Within r²SCAN+D3(BJ), monoclinic VSnTaS6 (space group Cm, monoclinic) is found to have a ⟨d⟩ from the Ta site to its 6 NNs of 2.463 Å.

Within r²SCAN+rVV10, monoclinic HfTaSeTe3 (space group Pm, monoclinic) is found to have a ⟨d⟩ from the Ta site to its 6 NNs of 2.776 Å.

monoclinic TaZrW2C4 (space group P2/m, monoclinic) was studied in r²SCAN, where its ⟨d⟩ from the Ta site to its 6 NNs equals 2.237 Å.